When TiBa2S4 (Pnma, No. 62) is calculated with r²SCAN+rVV10, the crystal density is 3.92 g/cm^3, the energy above the convex hull of competing phases is -5 meV atom⁻¹ and the cohesive energy E_c is 5.24 eV per atom.
We ran r2SCAN on La2Pt3Ge5 (Ibam) and found that its crystal density is 10.38 g/cm^3, its energy above the convex hull of competing phases is -5 meV atom⁻¹, its cohesive energy E_c is 5.36 eV per atom and its density of states at the Fermi level is 0.31 per eV per atom.
We ran r2SCAN on Ir6Os3Gd2B6 (P6/mmm, No. 191) and found that its crystal density is 14.84 g/cm^3, its energy above the convex hull of competing phases is 106 meV atom⁻¹, its cohesive energy E_c is 7.10 eV per atom and its density of states at the Fermi level is 0.34 per eV per atom.
When Ac2Ir2In (P4/mbm) is calculated with r2SCAN, the crystal density is 12.18 g/cm^3, the cohesive energy E_c is 5.34 eV per atom and the density of states at the Fermi level is 0.464 per eV per atom.
When W5Si3B (P63/mcm) (no spin) is calculated with PBE, the crystal density is 13.70 g/cm^3, the cohesive energy E_c is 7.01 eV per atom and the density of states at the Fermi level is 0.65 per eV per atom.
We ran r2SCAN on NiV2B2 (P4/mbm, No. 127) and found that its crystal density is 6.53 g/cm^3, its energy above the convex hull of competing phases is 87 meV atom⁻¹, its cohesive energy E_c is 5.93 eV per atom and its density of states at the Fermi level is 0.71 per eV per atom.
When CuLuPbS3 (P21/m, No. 11) is calculated with r²SCAN+rVV10, the crystal density is 6.97 g/cm^3, the energy above the convex hull of competing phases is 21 meV atom⁻¹ and the cohesive energy E_c is 4.78 eV per atom. As measured, CuLuPbS3 (phase not stated) has a density of 7.124 g/cm³ (orthorhombic, calculated from X-ray cell).
We ran r2SCAN on Nb3KO6 (Immm, No. 71) and found that its crystal density is 5.49 g/cm^3, its cohesive energy E_c is 6.39 eV per atom and its density of states at the Fermi level is 0.193 per eV per atom.
We ran r2SCAN on HgCdS2 (P-4m2) and found that its crystal density is 6.09 g/cm^3 and its cohesive energy E_c is 2.37 eV per atom.
When Zr2Ta3B14 (Amm2) is calculated with r2SCAN, the crystal density is 8.51 g/cm^3, the energy above the convex hull of competing phases is 50 meV atom⁻¹, the cohesive energy E_c is 7.04 eV per atom and the density of states at the Fermi level is 0.18 per eV per atom.
When MnTl2TeO6 (P-31c, No. 163) is calculated with r²SCAN+rVV10, the crystal density is 7.05 g/cm^3, the energy above the convex hull of competing phases is -49 meV atom⁻¹ and the cohesive energy E_c is 4.17 eV per atom.
We ran r²SCAN+rVV10 on Bi2PtK2 (P21/c, No. 14) and found that its crystal density is 7.65 g/cm^3, its energy above the convex hull of competing phases is -2 meV atom⁻¹ and its cohesive energy E_c is 3.04 eV per atom.